Calculated properties

SrGa2Se4 in Cccm, No. 66 was studied in r2SCAN, where its constant-volume temperature coefficient of the bandgap at 300 K equals -0.52 meV/K, its zero-point vibrational correction to the bandgap without lattice expansion equals -97 meV and its explicit electron-phonon contribution to the E_g shift at 300 K (zero-point plus thermal) equals -208 meV.
rock-salt CaS in Fm-3m, No. 225 was studied in r2SCAN, where its slope of E_g(T) at 300 K from lattice expansion alone equals 0.09 meV/K, its thermal-expansion term of the zero-point band-gap renormalisation equals 15 meV and its thermal expansion contribution to the band gap renormalization at 300 K (including zero-point expansion) equals 33 meV.
Y3CuGeS7 in P6_3, No. 173 was studied in r2SCAN, where its bandgap temperature coefficient dE_g/dT at 300 K equals -0.79 meV/K, its energy gap shift due to zero-point motion equals -180 meV, its total bandgap shift (zero-point + thermal) at 300 K equals -330 meV, its band gap shift ΔE_g at 300 K relative to 0 K equals -150 meV and its average electronic permittivity ε_el equals 7.10.
Within r2SCAN, rutile MgF2 is found to have a bandgap temperature coefficient dE_g/dT at 300 K of -1.26 meV/K, an energy gap shift due to zero-point motion of -893 meV, a total bandgap shift (zero-point + thermal) at 300 K of -1071 meV, a band gap shift ΔE_g at 300 K relative to 0 K of -178 meV and an average electronic permittivity ε_el of 2.00. In experiments on it, the electronic permittivity is 1.91 (rutile).
Within r2SCAN, Ag2ZnSnTe4 in I-4 is found to have a constant-volume temperature coefficient of the bandgap at 300 K of -0.08 meV/K, a zero-point vibrational correction to the bandgap without lattice expansion of -16 meV and an explicit electron-phonon contribution to the E_g shift at 300 K (zero-point plus thermal) of -31 meV.
ordered Sn0.75Ge0.25O2 in Immm, No. 71 was studied in r2SCAN, where its bandgap temperature coefficient dE_g/dT at 300 K equals -0.51 meV/K, its energy gap shift due to zero-point motion equals -395 meV, its total bandgap shift (zero-point + thermal) at 300 K equals -467 meV, its band gap shift ΔE_g at 300 K relative to 0 K equals -72 meV and its average electronic permittivity ε_el equals 4.10.
Within r2SCAN, half-Heusler TiRhSb in F-43m, No. 216 is found to have a constant-volume temperature coefficient of the bandgap at 300 K of -0.18 meV/K, a zero-point vibrational correction to the bandgap without lattice expansion of -38 meV and an explicit electron-phonon contribution to the E_g shift at 300 K (zero-point plus thermal) of -74 meV.
BiMg2InO6 in R3, No. 146 was studied in r2SCAN, where its constant-volume temperature coefficient of the bandgap at 300 K equals -0.60 meV/K, its zero-point vibrational correction to the bandgap without lattice expansion equals -366 meV and its explicit electron-phonon contribution to the E_g shift at 300 K (zero-point plus thermal) equals -459 meV.
Within r2SCAN, Ca3(BO3)2 in R-3c, No. 167 is found to have a constant-volume temperature coefficient of the bandgap at 300 K of -0.93 meV/K, a zero-point vibrational correction to the bandgap without lattice expansion of -638 meV and an explicit electron-phonon contribution to the E_g shift at 300 K (zero-point plus thermal) of -784 meV.
RhSbSe in P2_13, No. 198 was studied in r2SCAN, where its constant-volume temperature coefficient of the bandgap at 300 K equals -0.32 meV/K, its zero-point vibrational correction to the bandgap without lattice expansion equals -49 meV and its explicit electron-phonon contribution to the E_g shift at 300 K (zero-point plus thermal) equals -116 meV.
orthorhombic Ba2SiO4 in Pnma was studied in r2SCAN, where its slope of E_g(T) at 300 K from lattice expansion alone equals -0.09 meV/K, its thermal-expansion term of the zero-point band-gap renormalisation equals -17 meV and its thermal expansion contribution to the band gap renormalization at 300 K (including zero-point expansion) equals -37 meV.
Within r2SCAN, ordered Ga0.875Al0.125As in F-43m, No. 216 is found to have a bandgap temperature coefficient dE_g/dT at 300 K of -0.39 meV/K, an energy gap shift due to zero-point motion of -69 meV, a total bandgap shift (zero-point + thermal) at 300 K of -148 meV, a band gap shift ΔE_g at 300 K relative to 0 K of -79 meV and an average electronic permittivity ε_el of 11.10.